Calculated properties

* SiO2(101) (α-cristobalite, OSiMe3: 2.4 nm⁻², OH: 2.4 nm⁻²), C atom (in a molecule with no bond to the surface; bonded to H, 2 C and Hf; one of 8 alike) of intact adsorbed Hf(MeCp)2Me(OMe), coverage 0.61 per nm²: r2SCAN on r2SCAN+rVV10 geometries (remark: one of several forms of this termination) initial-state Bader charge of C (no core hole) -0.15 e, final-state Bader charge of C, including the core-hole charge -1.28 e, adsorbate Bader electron gain in the core-hole state (overstates charge transfer) 0.05, highest minus lowest initial-state C 1s core-level shift (CLS) among like atoms 0.40 eV
* NH2 adsorbed on GaAs(100)-(2×2), ending in As-S pairs, coverage 0.78 per nm², intact: r2SCAN+rVV10 (remark: a bond of the surface opens) deformation energy of the substrate 1.11 eV, molecular deformation energy on adsorption 0.04 eV, interaction energy of the deformed adsorbate and surface -2.96 eV, E_ads,nl (nonlocal dispersion part of the adsorption energy) -0.11 eV, zero-point vibrational energy difference upon adsorption 0.17 eV, highest-frequency harmonic mode of the adsorbate 3605 cm⁻¹